{"compound": "thermal atomic layer deposition of Ru on Ru(10-15) from Ru(chd)(CO)3 and HCOOH, with the metal precursor dosed first", "system": "doses: 10 Pa for 2 s then 100 Pa for 10 s, with 5 s purges, chd: 1,3-cyclohexadiene", "method": "a mean-field microkinetic model on optB88-vdW//rev-vdW-DF2 (worse than guessing on published processes)", "remark": "this model missed its lab check; every site acts as a step edge in the model; the precursor already loosens a ligand as it lands; the model has no sink for the precursor's carbon, so any that stays limits growth; no growth of Ru; that may be false, as this functional puts deposition too far uphill", "net growth per cycle (GPC) of Ru at 100 °C [atoms/nm²]": 0.030}